DFT results

crystal, space group, theory, remark, result
tetragonal La₃NpO₄Cl₄, P4mm, r2SCAN shifted to the HSE06 gap, -, refractive index at long wavelengths 1.97; electronic permittivity 3.88; refractive index at 589 nm 2.01; birefringence at long wavelengths 0.056; birefringence at 589 nm 0.075; Abbe number 28
tetragonal Zr₅Rh₄Cu, P4/mmm, DFT (r2SCAN), -, unscreened plasma energy of free electrons 5.10 eV; least unscreened plasma energy over polarisations 3.34 eV; lowest plasmon 11.92 eV; plasmonic quality −ε1/ε2 at 633 nm 0.59; sunlight absorbed by an opaque piece 38 %; daylight through a 10 nm film 43 %
orthorhombic CsPbCl₃, Pnma, r2SCAN+rVV10, -, formation energy -1.83 eV/atom
rhombohedral Li₈AuIn₂, R3̄m, DFT (r2SCAN), -, wavelength (dip in reflectance) 420 nm; reflectance (dip in reflectance) 20 %
Ba8PtAu4, R-3m, DFT (r2SCAN), -, states at Fermi level with spin-orbit coupling 0.58 per eV per atom
triclinic C₅H₁₂MnN₂O₉, P1̄, r2SCAN+U+rVV10, -, mean Bader basin volume (N) 12.6 Å³; mean Bader basin volume (H) 2.1 Å³; mean Bader basin volume (Mn) 10.4 Å³; mean Bader basin volume (C) 7.4 Å³; mean Bader basin volume (O) 17.5 Å³
tetragonal HfTiMoAl, P4mm, DFT (r2SCAN), "metallic, and in good metals electrons carry most of the heat", bulk over shear modulus 2.25; longitudinal sound speed 5.16 km/s; transverse sound speed 2.72 km/s; mean sound speed 3.05 km/s; Debye temperature 350 K; minimum lattice thermal conductivity 0.88 W/(m K)
orthorhombic Ba₂PtSi₃, Pmm2, DFT (r2SCAN), -, shear modulus 38.3 GPa; Young's modulus 96.4 GPa; Poisson ratio 0.26; density 5.98 g/cm³; hydrostatic bulk modulus 65.3 GPa; universal anisotropy index 0.21
monoclinic Y₄Sb₂AsS, P2/m, r2SCAN+rVV10, -, width of hyperbolic range 0.00 eV; mean interband ε2 from 800 to 2500 nm 2.9
orthorhombic AgBi₂ScS₅, Cmc2₁, DFT (r2SCAN), -, shear modulus 13.0 GPa; Young's modulus 34.9 GPa; Poisson ratio 0.34; density 5.66 g/cm³; hydrostatic bulk modulus 35.7 GPa; universal anisotropy index 3.6
triclinic C₂₁H₂₅NO₆, P1, r2SCAN+rVV10, -, elastic constant (C24) 4.1 GPa; elastic constant (C25) -0.3 GPa; elastic constant (C26) -2.1 GPa; elastic constant (C34) 1.6 GPa; elastic constant (C35) -0.5 GPa; elastic constant (C36) -1.5 GPa
monoclinic Na₃Sr₂PaSe₆, C2/m, r2SCAN+rVV10, -, nearest neighbours (Pa–Se) 2.78 Å; nearest neighbours (Na–Se) 2.97 Å; nearest neighbours (Sr–Se) 3.06 Å
trigonal LaScNi₂P₂, P3̄m1, DFT (r2SCAN), -, quadrupole coupling size (Sc) 1.95 MHz; highest NQR line (Sc) 0.417 MHz; field gradient Vzz (Ni) 6.29 ×10²¹ V/m²; field gradient's asymmetry (Ni) 0.00; quadrupole coupling size (Ni) 24.6 MHz; highest NQR line (Ni) 12.3 MHz
cubic Cu₃MgMn₄O₁₂, Im3̄, r2SCAN+U, -, site moments (Cu) -0.66 μB; site moments (Mn) 2.57 μB; site moments (O) -0.06 μB
rhombohedral TlTc(SO₄)₂, R3̄, DFT (r2SCAN), -, magnetisation 0.14 T
CrNi7, Fm-3m, DFT (r2SCAN), -, interband ε2 (0.5 eV) 102; interband ε2 (0.75 eV) 60; interband ε2 (1 eV) 49; interband ε2 (1.25 eV) 35; interband ε2 (1.5 eV) 27; interband ε2 (2 eV) 19
monoclinic RbInS₂, C2/c, r2SCAN+rVV10, -, elastic constant (C46) 0.2 GPa
cubic Er₄Rh₇Sb₆, Im3̄m, DFT (r2SCAN), -, formation energy -0.96 eV/atom
trigonal BaMgAu₂Al₂, P3̄m1, DFT (r2SCAN), -, states at Fermi level with spin-orbit coupling 0.37 per eV per atom
cubic Cu₃SbS₄, P4̄3m, DFT (r2SCAN), -, elastic constant (C11) 100 GPa; elastic constant (C12) 65.8 GPa; elastic constant (C44) 36.7 GPa
orthorhombic ScRhPdCu, Pmmm, DFT (r2SCAN), -, "electrons per atom (filled shells, Sc 3d) 1.8; band centre from the Fermi level (filled shells, Sc 3d) -2.57 eV; electrons per atom (filled shells, Rh 4d) 8.5; band centre from the Fermi level (filled shells, Rh 4d) -2.04 eV; electrons per atom (filled shells, Pd 4d) 9.3; band centre from the Fermi level (filled shells, Pd 4d) -3.17 eV"
cubic URh₃B, Pm3̄m, DFT (r2SCAN), -, field gradient Vzz (U) 0.00 ×10²¹ V/m²; field gradient Vzz (Rh) -6.70 ×10²¹ V/m²; field gradient's asymmetry (Rh) 0.00; field gradient Vzz (B) 0.00 ×10²¹ V/m²
tetragonal U₃Si, -, DFT (r2SCAN), -, interband ε2 (0.5 eV) 118; interband ε2 (0.75 eV) 98; interband ε2 (1 eV) 92; interband ε2 (1.25 eV) 72; interband ε2 (1.5 eV) 54; interband ε2 (2 eV) 33
cubic BaPdAl, P2₁3, DFT (r2SCAN), -, interband ε2 (0.5 eV) 36; interband ε2 (0.75 eV) 18; interband ε2 (1 eV) 13; interband ε2 (1.25 eV) 17; interband ε2 (1.5 eV) 16; interband ε2 (2 eV) 19